DFT results

[PBEsol] Mo substitution for Si at the (112)[1-10] symmetric tilt GB in C11b-type WSi2, areal solute density 1/0.82 nm⁻² (remark: not checked against measurements): Rice-Wang change in the work of separation per solute atom (negative if embrittling) (solute at its most stable site on either fracture surface) = 0.08 eV
[HSE06] Si_Hf at the (100) twin boundary in monoclinic HfO2, defect charge 0, 1 atom per 1.10 nm² of GB plane (remark: not checked against measurements): Rice-Wang change in the work of separation per solute atom (negative if embrittling) (solute left where the cleavage finds it) = -0.31 eV
[RPBE] Pd at the (11-21)[1-100] symmetric tilt grain boundary in hcp Ru, one solute atom per 0.84 nm² (remark: only its sign in r2SCAN was checked against measurements): Rice-Wang change in the work of separation per solute atom (negative if embrittling) (solute at its most stable site on either fracture surface) = -1.15 eV
[RPBE] Ga at the Σ17 (410)[001] symmetric tilt grain boundary in fcc Cu, one solute atom per 0.79 nm² (remark: only its sign in r2SCAN was checked against measurements): Rice-Wang change in the work of separation per solute atom (negative if embrittling) (solute at its most stable site on either fracture surface) = -0.23 eV
[rev-vdW-DF2] Ag at the coincidence interface of Mo(110) with two sheets of graphene, one solute atom per 1.12 nm², matched at 16:22 surface cells, rotated by 6.2°, graphene strained by -0.1% and -2.6% (remark: the same calculation in r2SCAN missed its lab check; an idealized interface, with no sites tried inside the graphene): Rice-Wang change in the work of separation per solute atom (negative if embrittling) (solute on the Mo fracture surface) = -0.56 eV
[PBEsol] Ta substituting for Al at the Σ3 (111)[1-10] symmetric tilt grain boundary in RuAl with the CsCl structure, areal solute density 1/0.62 nm⁻² (remark: not checked against measurements; the fracture surfaces are metastable): Rice-Wang change in the work of separation per solute atom (negative if embrittling) (solute at its most stable site on either fracture surface) = -0.69 eV
[RPBE] selenium solute at the Σ5 (210)[001] coincidence-site-lattice symmetric tilt boundary in bcc molybdenum, areal solute density 1/0.89 nm⁻² (remark: only its sign in r2SCAN was checked against measurements): Rice-Wang change in the work of separation per solute atom (negative if embrittling) (solute at its most stable site on either fracture surface) = -2.82 eV
[r2SCAN] Sb-substituted Si site at the tetragonal MoSi2(110)–bcc Ta(110) coincidence-lattice interface, 1 solute per 1.06 nm², 3:7 surface unit cell match, twist angle 24.7°, Ta strain 1.4% and -3.1% (remark: this method missed its lab check; an idealized interface, with no sites tried inside the Ta; the conductor would break within itself first): Rice-Wang change in the work of separation per solute atom (negative if embrittling) (solute on the MoSi2 fracture surface) = -2.19 eV, change in the work of separation per area (solute on the MoSi2 fracture surface) = -0.33 J/m²
[r2SCAN] manganese at the coincidence-lattice interface of copper (111) with the oxygen-terminated (0001) face of α-quartz SiO2, 0.66 nm² of interface per solute atom, surface cell ratio 4:1, relative rotation 0°, residual SiO2 strain 2.8% / 2.8% (remark: this method missed its lab check; an idealized interface, with no sites tried inside the SiO2; the fracture surfaces are metastable; may depend strongly on the coverage; the conductor would break within itself first; the bare oxygen-rich face may have a lower form): Rice-Wang change in the work of separation per solute atom (negative if embrittling) (solute on the Cu fracture surface) = 1.14 eV, change in the work of separation per area (solute on the Cu fracture surface) = 0.27 J/m²
[r2SCAN] Zr segregated at the Σ3 (112)[1-10] symmetric tilt grain boundary in fcc Rh, areal solute density 1/0.71 nm⁻² (remark: only its sign was checked against measurements): Rice-Wang change in the work of separation per solute atom (negative if embrittling) (solute left where the cleavage finds it) = -0.03 eV, change in the work of separation per area (solute left where the cleavage finds it) = -0.01 J/m²
[RPBE] Ni at the coincidence interface of Mo(110) with TiN(001), one solute atom per 0.84 nm², matched at 12:10 surface cells, rotated by 26.2°, TiN strained by -1.9% and -4.1% (remark: the same calculation in r2SCAN missed its lab check; an idealized interface, with no sites tried inside the TiN; the fracture surfaces are metastable): Rice-Wang change in the work of separation per solute atom (negative if embrittling) (solute on the Mo fracture surface) = -0.43 eV
[PBEsol] Ag segregant at the Ti-terminated Rh(111)/TiN(111) coincidence interface, 1.00 nm² of interface per solute atom, surface cell ratio 16:13, relative rotation 13.9°, residual TiN strain -0.4% / -0.4% (remark: the same calculation in r2SCAN missed its lab check; an idealized interface, with no sites tried inside the TiN; the conductor would break within itself first): Rice-Wang change in the work of separation per solute atom (negative if embrittling) (solute on the Rh fracture surface) = -0.83 eV
[PBEsol] W on the Si site at the Σ11 (113)[1-10] symmetric tilt grain boundary in fluorite NiSi2, areal solute density 1/0.72 nm⁻² (remark: not checked against measurements; the cut leaves faces that lie above the crystal's plain ones): Rice-Wang change in the work of separation per solute atom (negative if embrittling) (solute left where the cleavage finds it) = 2.37 eV
[r2SCAN] interfacial P at coincident Cu(111)/Ti(0001), 1 solute per 0.66 nm², 4:3 surface unit cell match, twist angle 30°, Ti strain -0.6% and -0.6% (remark: this method missed its lab check; an idealized interface, with no sites tried inside the Ti; the conductor would break within itself first): Rice-Wang change in the work of separation per solute atom (negative if embrittling) (solute on the Ti fracture surface) = -1.49 eV, change in the work of separation per area (solute on the Ti fracture surface) = -0.36 J/m²
[RPBE] C interstitial at the Si-terminated NiSi2(111)–N-terminated TiN(111) coincidence interphase boundary, 0.88 nm² of interface per solute atom, surface cell ratio 7:12, relative rotation 10.9°, residual TiN strain -2.8% / -2.8% (remark: the same calculation in r2SCAN missed its lab check; an idealized interface, with no sites tried inside the TiN; the conductor would break within itself first; the fracture surfaces are metastable): Rice-Wang change in the work of separation per solute atom (negative if embrittling) (solute on the NiSi2 fracture surface) = -0.28 eV
[PBEsol] θ-CuAl2 (112)[1-10] symmetric tilt grain boundary containing interstitial C, areal solute density 1/0.83 nm⁻² (remark: not checked against measurements; may depend strongly on the coverage; the fracture surfaces are metastable): Rice-Wang change in the work of separation per solute atom (negative if embrittling) (solute at its most stable site on either fracture surface) = -0.10 eV
[RPBE] F at the Cu(111)/TaN(0001) coincidence interface with N-terminated WC-type TaN, 0.66 nm² of interface per solute atom, surface cell ratio 4:3, relative rotation 30°, residual TaN strain -0.6% / -0.6% (remark: the same calculation in r2SCAN missed its lab check; an idealized interface, with no sites tried inside the TaN; the fracture surfaces are metastable): Rice-Wang change in the work of separation per solute atom (negative if embrittling) (solute on the Cu fracture surface) = -1.53 eV
[RPBE] magnesium solute at the Σ5 (210)[001] coincidence-site-lattice symmetric tilt boundary in bcc tungsten, areal solute density 1/0.90 nm⁻² (remark: only its sign in r2SCAN was checked against measurements): Rice-Wang change in the work of separation per solute atom (negative if embrittling) (solute at its most stable site on either fracture surface) = -1.92 eV
[RPBE] Ti substituting for Si at the coincidence interface of Si-terminated CoSi2(111) with Ru(0001), one solute atom per 0.86 nm², matched at 7:13 surface cells, rotated by 5.2°, Ru strained by 2% and 2% (remark: the same calculation in r2SCAN missed its lab check; an idealized interface, with no sites tried inside the Ru; the conductor would break within itself first): Rice-Wang change in the work of separation per solute atom (negative if embrittling) (solute on the Ru fracture surface) = 1.87 eV
[RPBE] Mg at the coincidence interface of Ru(0001) with bcc Ta(110), 1 solute per 0.76 nm², 6:5 surface unit cell match, twist angle 19.5°, Ta strain 0.2% and -1.8% (remark: the same calculation in r2SCAN missed its lab check; an idealized interface, with no sites tried inside the Ta; the conductor would break within itself first): Rice-Wang change in the work of separation per solute atom (negative if embrittling) (solute on the Ta fracture surface) = -0.75 eV
[PBEsol] Mn on the Mo site at the coincidence interface between tetragonal MoSi2(110) and N-terminated TiN(111), 0.71 nm² of interface per solute atom, surface cell ratio 4:9, relative rotation 0.1°, residual TiN strain 0.9% / 0.6% (remark: the same calculation in r2SCAN missed its lab check; an idealized interface, with no sites tried inside the TiN; a lower, rearranged form isn't counted; the host has moments that may be an artifact; the fracture surfaces are metastable): Rice-Wang change in the work of separation per solute atom (negative if embrittling) (solute on the MoSi2 fracture surface) = -0.57 eV
[r2SCAN] Mo at the coincidence interface of Ir(111) with Ti-terminated TiN(111), one solute atom per 1.02 nm², matched at 16:13 surface cells, rotated by 13.9°, TiN strained by 0.8% and 0.8% (remark: this method missed its lab check; an idealized interface, with no sites tried inside the TiN; the conductor would break within itself first): Rice-Wang change in the work of separation per solute atom (negative if embrittling) (solute on the TiN fracture surface) = 3.04 eV, change in the work of separation per area (solute on the TiN fracture surface) = 0.48 J/m²
[PBEsol] Co substituting for Al at the Σ3 (111)[1-10] symmetric tilt grain boundary in IrAl with the CsCl structure, areal solute density 1/0.62 nm⁻² (remark: not checked against measurements; the fracture surfaces are metastable): Rice-Wang change in the work of separation per solute atom (negative if embrittling) (solute left where the cleavage finds it) = 0.52 eV
[PBEsol] Al-for-Ta substitution at the (11-22) twin interface in WC-type TaN, areal solute density 1/0.84 nm⁻² (remark: not checked against measurements): Rice-Wang change in the work of separation per solute atom (negative if embrittling) (solute at its most stable site on either fracture surface) = -1.31 eV